We ran PBEsol ΔSCF on r²SCAN+rVV10 geometries on an F atom (bonded to 3 Ta of the surface; one of 4 alike) of reacted hexafluorobutadiene (split into 4 × F (on Ta) and C4F2 (on Ta)) on bare Ta(110) (coverage 0.81 per nm²) (remark: its lab check passed, but had no case like this; other products may be lower) and found that its F 1s binding energy (referenced to the Fermi level, calibrated to one measured line) is 685.38 eV.
When an added F atom (bonded to 1 Si at 1.68 Å, 1 Hf at 2.35 Å and 1 Zr at 2.37 Å; 0.2 Å into the orthorhombic Hf0.5Zr0.5O2 from the interface) at an O vacancy with added 2 F (charge +2; 0.3 Å into the orthorhombic Hf0.5Zr0.5O2 from the interface) in a stack of orthorhombic Hf0.5Zr0.5O2(100) on amorphous SiO2 is calculated with HSE06 ΔSCF (remark: atoms' shifts narrowly missed their lab check; one small model of the interface; the alloy is an ordered stand-in; the defect has rebonded away from its first site), the core-level F 1s binding energy (from the valence band maximum of orthorhombic Hf0.5Zr0.5O2, calibrated to one measured line) is 685.42 eV.
We ran HSE06 ΔSCF on r²SCAN+rVV10 geometries on an F atom (bonded to 3 Y of the surface) of reacted MoF6 (split into F5Mo (on O and Y) and F (on Y)) on clean bixbyite Y₂O₃(111) surface (surface coverage 0.52 nm⁻²) (remark: its lab check passed, but had no case like this; other products may be lower) and found that its F 1s core ionization energy (relative to the vacuum level of the surface with no adsorbate, calibrated using one experimental peak) is 688.61 eV.
We ran HSE06 ΔSCF on r²SCAN+rVV10 geometries on an F atom (in F5W; bonded to W; one of 2 alike) of the adsorbed product of the step WF6 → WF5* + F* on pristine MgO(100) (surface coverage 0.71 nm⁻²) (remark: its lab check passed, but had no case like this; the product may have lower forms) and found that its F 1s core ionization energy (relative to the vacuum level of the surface with no adsorbate, calibrated using one experimental peak) is 688.86 eV.
When an F atom (bonded to 3 Hf of the surface) of reacted F2 (split into 2 × F (on Hf)) on surface-fluorinated monoclinic HfO₂(001) bearing 7.6 bridging fluorine atoms per square nanometer (surface coverage 0.95 nm⁻²) is calculated with HSE06 ΔSCF on r²SCAN+rVV10 geometries (remark: its lab check passed, but had no case like this; one of several forms of this termination; the surface is metastable, as it has a lower form; other products may be lower), the F 1s core ionization energy (relative to the vacuum level of the surface with no adsorbate, calibrated using one experimental peak) is 691.49 eV.
When an F atom (bonded to C, and to Ti of the surface; one of 2 alike) of intact adsorbed CF2 on clean C54-TiSi₂(001) (surface coverage 0.64 nm⁻²) is calculated with r²SCAN ΔSCF on r²SCAN+rVV10 geometries (remark: its lab check passed, but had no case like this; the thin slab distorts; the surface is metastable, as it has a lower form; at best metastable, as a reacted form is lower), the F 1s binding energy (referenced to the Fermi level, calibrated to one measured line) is 686.16 eV.
When an F atom (bonded to H, and to Ti of the surface; donating an H bond to O) of intact adsorbed HF on bare, unpassivated (101) surface of the anatase polymorph of TiO₂ (surface coverage 0.86 nm⁻²) is calculated with r²SCAN ΔSCF on r²SCAN+rVV10 geometries (remark: its lab check passed, but had no case like this), the F 1s core ionization energy (relative to the vacuum level of the surface with no adsorbate, calibrated using one experimental peak) is 692.54 eV.
We ran PBEsol ΔSCF on r²SCAN+rVV10 geometries on an F atom (bonded to W; one of 5 alike) of intact adsorbed WF6 on AlN(10-10), with one OH on each top Al and one H on each top N (coverage 1.08 per nm²) (remark: its lab check passed, but had no case like this; the surface is metastable, as it has a lower form; partly dissociated, with a bond stretched by over 18%; at best metastable, as a reacted form is lower; a bond of the surface opens) and found that its F 1s core ionization energy (relative to the vacuum level of the surface with no adsorbate, calibrated using one experimental peak) is 690.29 eV.
We ran PBEsol ΔSCF on HSE06 geometries on an added F atom (bonded to 1 Si at 1.61 Å; 1.0 Å into the amorphous SiO2 from the Si0.5Ge0.5/SiO2 interface at the channel's upper face) at a Si dangling bond (backed by two Si and one Ge) with added F (charge 0; 0.2 Å into the amorphous SiO2 from the Si0.5Ge0.5/SiO2 interface at the channel's upper face) in a stack of HfO₂/SiO₂ on Si₀.₅Ge₀.₅(001) pseudomorphically strained to Si (remark: atoms' shifts narrowly missed their lab check; one small model of the interface; the alloy is an ordered stand-in) and found that its fluorine 1s core-electron binding energy (ref. Si₀.₅Ge₀.₅ VBM, single-line experimental calibration) is 685.80 eV.
We ran HSE06 ΔSCF on r²SCAN+rVV10 geometries on an F atom (bonded to Ga of the surface) of reacted ClF3 (split into Cl (on As), F (on As) and 2 × F (on Ga)) on pristine GaAs(110) (surface coverage 0.74 nm⁻²) (remark: its lab check passed, but had no case like this; other products may be lower) and found that its F 1s core ionization energy (relative to the vacuum level of the surface with no adsorbate, calibrated using one experimental peak) is 688.63 eV.
We ran PBEsol ΔSCF on HSE06 geometries on an added F atom (bonded to 2 Al at 1.90 to 1.91 Å with an angle of 169°; 2.9 Å into the amorphous Al2O3 from the interface) at an O vacancy with added 2 F (charge 0; 1.8 Å into the amorphous Al2O3 from the interface) in a stack of amorphous Al₂O₃ on an amorphous SiO₂ substrate (remark: atoms' shifts narrowly missed their lab check; one small model of the interface; includes a wider rearrangement of the stack) and found that its F 1s peak position (binding energy, amorphous Al₂O₃ VBM at zero, calibrated to one experimental peak) is 684.86 eV.
We ran r²SCAN ΔSCF on r²SCAN+rVV10 geometries on an F atom (in F5W; bonded to W) of the adsorbed product of the step WF6 → WF5* + F* on clean Co(0001) surface (surface coverage 1.19 nm⁻²) (remark: its lab check passed, but had no case like this; the product may have lower forms) and found that its F 1s binding energy (referenced to the Fermi level, calibrated to one measured line) is 684.25 eV.
We ran PBEsol ΔSCF on r²SCAN+rVV10 geometries on an F atom (bonded to 2 Al of the surface) of reacted NF3 (split into N (on Al) and 3 × F (on Al)) on clean Al(111) surface (surface coverage 0.91 nm⁻²) (remark: its lab check passed, but had no case like this; other products may be lower) and found that its F 1s binding energy (referenced to the Fermi level, calibrated to one measured line) is 686.01 eV.
When an F atom (bonded to C; one of 2 alike) of intact adsorbed CF2 on Al₂O₃(0001) (α phase, clean surface) (surface coverage 0.73 nm⁻²) is calculated with HSE06 ΔSCF on r²SCAN+rVV10 geometries (remark: its lab check passed, but had no case like this; at best metastable, as a reacted form is lower; less sure, as electrons probably drifted into a level that the hole pulls down), the F 1s core ionization energy (relative to the vacuum level of the surface with no adsorbate, calibrated using one experimental peak) is 693.71 eV.
When an F atom (bonded to 2 In of the surface) of reacted SiF4 (split into F3Si (on O) and F (on In)) on clean bixbyite In₂O₃(111) surface (surface coverage 0.56 nm⁻²) is calculated with PBEsol ΔSCF on r²SCAN+rVV10 geometries (remark: its lab check passed, but had no case like this; other products may be lower), the F 1s core ionization energy (relative to the vacuum level of the surface with no adsorbate, calibrated using one experimental peak) is 688.64 eV.
We ran PBEsol ΔSCF on r²SCAN+rVV10 geometries on an F atom (in F5Mo; bonded to Mo, and to Zn of the surface; F-Mo 1.98 Å, F-surface Zn 2.13 Å) of reacted MoF6 (split into F5MoO (with O from the slab, on Zn) and F (on Zn)) on fluorinated wurtzite ZnO(10-10), with 11.9 F per nm² (coverage 0.75 per nm²) (remark: its lab check passed, but had no case like this; the surface is metastable, as it has a lower form; other products may be lower) and found that its F 1s core ionization energy (relative to the vacuum level of the surface with no adsorbate, calibrated using one experimental peak) is 691.69 eV.